{"compound": "H-covered Si(001)-2×1, strained by −1.5% in its plane", "system": "reaction Ge2H6(g) + H* → GeH3* + GeH4(g) (exchange with a surface group; the molecule's Ge atom gives one of its own H atoms to the leaving group, and takes the surface's) at a surface Si atom, 2.29 nm² supercell", "method": "r2SCAN+rVV10", "ΔE_ZPE of the intrinsic activation barrier (adsorbed state → TS) [eV]": -0.09, "zero-point vibrational energy (ZPVE) correction to the TS energy, relative to the separated reactants [eV]": -0.05, "ΔZPE_ads before reaction [eV]": 0.03, "difference in zero-point energy between the separated products and the separated reactants (products minus reactants) [eV]": -0.02}
{"compound": "sp²-hybridized amorphous BN", "system": "reaction B-N + H2 → B-H + H-N of one molecule with one B-N bond, minimum encountered when sampling such bonds", "method": "PBE0-D3(BJ) on r2SCAN+rVV10 geometries", "remark": "barely checked against measurements; the glass is a bond-switching model; probably about 0.2 eV too low, to judge by coupled cluster on molecules; the H passes by way of another atom", "transition-state energy relative to the gas-phase molecule and pristine glass [eV]": 0.12}
{"compound": "PtAl2 (platinum dialuminide)", "space_group": "#225", "system": "C1 (fluorite) structure, fully relaxed tensile deformation in the [111] direction", "method": "DFT (r2SCAN)", "frequency of the softest non-translational phonon mode in a small supercell under 10% tensile strain (negative values denote imaginary modes) [THz]": 1.26, "frequency of the softest non-translational phonon mode in a small supercell under 15% tensile strain (negative values denote imaginary modes) [THz]": 0.29}
{"compound": "the gas-phase silylation WH2Cp2 + SiH2Cl2 → WH(SiHCl2)Cp2 + H2", "method": "PW6B95-D3(BJ)//ωB97X-D3(BJ)", "remark": "not checked against measurements", "ΔrH(298 K) [kJ/mol]": -70.1}
{"compound": "wurtzite-type ZnO with sodium substituted on 8.33% and indium on 8.33% of the cation sites", "system": "zero pressure, one Zn40Na4In4O48 SQS, single-domain state", "method": "r2SCAN+rVV10", "remark": "not checked against measurements", "stiffness coefficient C11 [GPa]": 187, "stiffness coefficient C12 [GPa]": 120, "stiffness coefficient C13 [GPa]": 106, "stiffness coefficient C33 [GPa]": 174, "stiffness coefficient C44 [GPa]": 34}
{"compound": "non-crystalline SiO2 with 4.1 surface OH groups per square nanometer", "system": "reaction O-H* + Ru(tmm)(CO)3 → O-Ru(CO)3(tmm·H)* (Ru(tmm)(CO)3 = tricarbonyl(trimethylenemethane)ruthenium) at a full inhibitor layer of tris(dimethylamino)(methyl)silane (bound by SiMe(NMe2)3 + H* → SiC5H15N2* + C2H7N; 1.4 per nm²), less one molecule per cell,, surface cell area 1.45 nm²", "method": "r2SCAN+rVV10", "remark": "one patch of a glass that a learned potential made; the slab has a lower form", "TS bond length of the reacting H–C pair [Å]": 1.26, "TS bond length of the reacting Ru–O pair [Å]": 3.03, "TS bond length of the reacting O–H pair [Å]": 1.51, "TS bond length of the reacting Ru–C pair [Å]": 2.44}
{"compound": "Cu2O(100) with 5.6 bridging OH/nm² (model of native copper oxide)", "system": "reaction RuCpEt(CO)2 → Ru(C5H5)Et(CO)* + CO (RuCpEt(CO)2 = dicarbonyl(cyclopentadienyl)(ethyl)ruthenium), surface cell area 1.43 nm²", "method": "HSE06-D3(BJ)//r2SCAN+rVV10", "remark": "r2SCAN+rVV10 missed its lab check on barriers; a lower path may exist", "activation barrier from the adsorbed state [eV]": 1.85, "ΔETS (vs. separated reactants) [eV]": 0.93}
{"compound": "NiAl", "space_group": "Pm-3m", "system": "Mg migration by the vacancy mechanism, on Al's site, paired with a vacancy of Al, rich limits set by the pure elements or spontaneous vacancies, ignoring other compounds", "method": "RPBE on r2SCAN geometries", "remark": "the same calculation in r2SCAN missed its lab check; an upper bound; diffusion in real samples may be far faster", "activation energy of diffusion with equilibrium vacancies, Ni-rich [eV]": 2.50, "activation energy of diffusion with equilibrium vacancies, Al-rich [eV]": 3.54}